Calculated properties

Pd12ZnBi3 (P4/mmm, #123) by DFT (r2SCAN) → formation energy from the elements -0.27 eV/atom
CaZn2F6 (P-31m, #162) by DFT (r2SCAN) → formation energy from the elements -3.13 eV/atom
Ba7Mo4O19 (C2/m, #12) by DFT (r2SCAN) → formation energy from the elements -2.81 eV/atom
Co2GaGe2 (P-3m1, #164) by DFT (r2SCAN) → formation energy from the elements -0.07 eV/atom
Nb36IrSi23 (Pmm2, #25) by DFT (r2SCAN) → formation energy from the elements -0.70 eV/atom
TiTaN (P4/nmm, #129) by DFT (r2SCAN) → formation energy from the elements -1.25 eV/atom
Cu3Ag7 (C2/m, #12), nonmagnetic calculation by DFT (r2SCAN) → formation energy from the elements 0.10 eV/atom
Mo4O11 (Pc, #7) by r2SCAN+U → formation energy from the elements -1.93 eV/atom; vs expt.: Mo4O11 (phase not stated): formation enthalpy -2807 kJ/mol, or -1.94 eV/atom
Hf2AgCd (P4mm, #99) by DFT (r2SCAN) → formation energy from the elements -0.12 eV/atom
Li2HgSiO4 (Pmn21, #31) by DFT (r2SCAN) → formation energy from the elements -2.14 eV/atom
MgTeO4 (P2/c, #13) by DFT (r2SCAN) → formation energy from the elements -1.77 eV/atom
Sr3Ni4Ge4 (Immm) by DFT (r2SCAN) → formation energy from the elements -0.48 eV/atom
Sb(TeO3)Cl (Pnma, #62) by r2SCAN+rVV10 → formation energy from the elements -1.26 eV/atom
Co2RuPb3 (Pmma, #51) by DFT (r2SCAN) → formation energy from the elements 0.34 eV/atom
Ta3Ga2 (P4132, #213) by DFT (r2SCAN) → formation energy from the elements -0.22 eV/atom
Rb2AgNbTe4 (Fddd) by r2SCAN+rVV10 → formation energy from the elements -0.77 eV/atom
AgCu8B8C31N32 (Cm, #8) by r2SCANh → formation energy from the elements 0.27 eV/atom
Ba3Mg4Sn4 (Immm) by DFT (r2SCAN) → formation energy from the elements -0.62 eV/atom
Ta2NbSe2S4 (Cmcm, #63) by vdW-DF3-opt2 → formation energy from the elements -1.04 eV/atom
Nb4AlC3 MAX phase by DFT (r2SCAN) → formation energy from the elements -0.65 eV/atom
CaScPt2 (P4/mmm, #123) by DFT (r2SCAN) → formation energy from the elements -1.16 eV/atom
Dy3SbO3 (C2/m, #12) by r2SCAN+rVV10 → formation energy from the elements -3.20 eV/atom
Sr7Mn4GaSb4O24 (P1, #1) by hybrid DFT (HSE06) → formation energy from the elements -2.17 eV/atom
CdSbBr (Cmcm) by rev-vdW-DF2 → formation energy from the elements -0.39 eV/atom